Nb₂TiZrSi₂ (space group P4mm, #99) by r2SCAN => formation energy -0.7 eV/atom